| Formula | System | Functional | Remark | Result |
|---|---|---|---|---|
| adsorbate-free β-Si3N4(10-10) | surface N atom (bonded to 2 Si, and to Zn of the adsorbate; level with the adsorbate-free surface's top heavy atom; one of 2 alike) beside reacted ZnEt2 (split into C2H5Zn (on N) and C2H5 (on Si)), at a coverage of 0.76/nm² | PBEsol ΔSCF on r²SCAN+rVV10 geometries | its lab check passed, but had no case like this; other products may be lower | N 1s core ionization energy (relative to the vacuum level of the surface with no adsorbate, calibrated using one experimental peak) 402.09 eV; N 1s binding energy shift relative to the substrate peak -1.57 eV |
| hydroxylated alpha-phase Al2O3 (0001) with 15.3 × 10¹⁴ bridging OH groups per cm² | N atom (in a molecule with no bond to the surface; bonded to 2 C and Si; accepting an H bond from O) of intact adsorbed SiMe3(NMe2), at a coverage of 0.73/nm² | HSE06 ΔSCF on r²SCAN+rVV10 geometries | its lab check passed, but had no case like this | N 1s core ionization energy (relative to the vacuum level of the surface with no adsorbate, calibrated using one experimental peak) 403.26 eV |